First-principles data

SnGe in Cm | r²SCAN | ΔEf: 0.2 eV/atom
Mg2PbSe4 in I-42m | HSE | ΔEf: -0.8 eV/atom
AlAs2In5P4 in P3m1 | PBEsol+SOC (remark: doubtful: it includes the strain energy of another functional's geometry) | ΔEf: -0.2 eV/atom
GaIn3P2Sb2 in Cm | r2SCAN+SOC | ΔEf: -0.3 eV/atom
CdSn2Te4Zn in C2/m | PET-MAD-S 1.6 (machine-learned potential) | ΔEf: -0.3 eV/atom
ordered PbGe0.5Si0.5 in I212121 | vdW-DF-C09 (remark: doubtful: it includes the strain energy of another functional's geometry) | ΔEf: 0.3 eV/atom
Si2TaTi in P2/m | LDA (remark: doubtful: it includes the strain energy of another functional's geometry) | ΔEf: -0.3 eV/atom
BaSrCu4O4 in I-4m2 | r²SCAN | ΔEf: -1.5 eV/atom
HfTa2 in P-6m2 | rev-vdW-DF2 | ΔEf: 0.3 eV/atom
As2Ca4Cs4PSb in I4mm | rSCAN (remark: doubtful: it includes the strain energy of another functional's geometry) | ΔEf: -1.0 eV/atom
AgPbBr3 in Pm | MACE-MPA-0 (machine-learned potential) | ΔEf: -0.8 eV/atom
BaSe6W2 in C2/m | GGA-PBEsol | ΔEf: -0.6 eV/atom
AgHfPd2 in P4/mmm | HSE | ΔEf: -0.5 eV/atom
CdZn3Te4 in Pmm2 | GGA-PBEsol | ΔEf: -0.4 eV/atom
Ba2La3N3O3Sr in Cm | GGA-PBEsol (remark: doubtful: it relaxed to a cell whose proportions differ from the given one's by over 8%) | ΔEf: -2.0 eV/atom
BePbZn2S4 in I-42m | r²SCAN | ΔEf: -0.8 eV/atom
InAl2As3 in Pmn21 | r²SCAN | ΔEf: -0.5 eV/atom
ordered Zr0.5Ti0.5Zn5 in C2/m | r²SCAN | ΔEf: -0.2 eV/atom
As4Ga4InP in R3m | PBEsol+D3 (remark: doubtful: it includes the strain energy of another functional's geometry) | ΔEf: -0.3 eV/atom
MgTlSbCl6 in P312 | rVV10+SOC (remark: doubtful: it relaxed to a cell whose proportions differ from the given one's by over 8%) | ΔEf: -1.4 eV/atom
CPb2Si5 in Cmm2 | PET-OMat-S (machine-learned potential) | ΔEf: 0.5 eV/atom
Al3GaN2P2 in Cmm2 | GGA-PBEsol | ΔEf: -0.6 eV/atom
Zr2SbP in P63/mmc | SCAN+rVV10 | ΔEf: -1.3 eV/atom
S3Se2Sn3Te in R3 | r2SCAN+D3(BJ) | ΔEf: -0.4 eV/atom
TlInSe2O6F2 in Pm | LDA | ΔEf: -1.3 eV/atom
Sn2Nb2O7 in C2/m | GGA-PBEsol | ΔEf: -2.2 eV/atom
LiYRhP in F-43m | GGA-PBEsol | ΔEf: -0.8 eV/atom
GeNiO3 in R3c | LDA (remark: not the ground state; doubtful: it includes the strain energy of another functional's geometry) | ΔEf: -1.5 eV/atom
Cu6BSn2 in Fm-3m | r²SCAN | ΔEf: 0.2 eV/atom
Al2Cu2NiPt in P4mm | PET-OMat-S (machine-learned potential) | ΔEf: -0.3 eV/atom
BiIn2O8W in Cmmm | MS1 | ΔEf: -1.6 eV/atom
Ni2PdPtSi2 in P4mm | GGA-PBEsol | ΔEf: -0.7 eV/atom